First-principles data

crystal  case  theory  result
ZrO2 in the polar orthorhombic Pca2_1 structure with Sc replacing 6.25% of the cations and O vacancies on 1.56% (compensating) and 1.56% (uncompensated) of the O sites  zero external stress, single Zr30Sc2O62 SQS cell, lowest-lying free (unconstrained) switching path found, 32-f.u. cell  r2SCAN+rVV10  volume per cation at the transition state 33.79 Å³; calculated electronic band gap (at the transition state) 1.64 eV
rs-Al0.75Sc0.25N with 6.25% Ge and 2.08% charge-compensating vacancies on the cation sites  unstressed, disorder represented by a single Al32Sc12Ge3N48 quasirandom cell  r2SCAN+rVV10  volume per cation site 18.24 Å³